We ran r2SCAN+rVV10 on tetrakis(dimethylamido)hafnium adsorbed on a full inhibitor layer of butanethiol (bound by BuSH + OH* → C4H9S* + H2O; 5.8 per nm²) on hexagonal-phase La₂O₃(0001) hydroxylated to 10.0 OH groups/nm² (surface cell area 1.20 nm²) (remark: the slab has a lower form; the surface has many forms, and lower ones may exist) and found that its shortest distance from the molecule's N to an inhibitor's H is 2.54 Å, its elevation of the precursor's Hf above the highest non-hydrogen atom of the undisturbed layer is 3.3 Å and its Q_Bader(adsorbate) is 0.01 e.